bare Mo(110) versus amorphous HfO2 with 6.7 F per nm², initial uptake of MoF6 with no inhibitor, precursor at 10 Pa / transition-state theory on rev-vdW-DF2//r2SCAN+rVV10 (no better than guessing on published processes) (remark: this method missed its lab check on sticking probabilities; first steps on ideal surfaces, not a film's selectivity; one patch of a glass that a learned potential made; the limits are for a further step that takes 1 s or no time; the slab has a lower form; this approach missed its lab check on selectivity; uptake on Mo(110) may be too high) / lower limit of log10 of the uptake rate on Mo(110) over that on fluorinated HfO2 (400 °C): 0.0 / lower limit of log10 of the uptake rate on Mo(110) over that on fluorinated HfO2 (550 °C): 0.1 / upper limit of log10 of the uptake rate on Mo(110) over that on fluorinated HfO2 (400 °C): 3.5 / upper limit of log10 of the uptake rate on Mo(110) over that on fluorinated HfO2 (550 °C): 5.8